Simulation summary

[GFN1-xTB (tight binding)] In2Al3P4As [No. 160]: volume = 23.4 Å³ per atom